| Compound | Space group | Case | Theory | RPBE E$_{ads}$(CO, molecular) [eV] |
|---|---|---|---|---|
| NdNiSb2 | P4/nmm | (101) surface | RPBE | -1.26 |
| Mn$_2$Ni$_3$Ga (100) | C2/m | - | RPBE | -1.20 |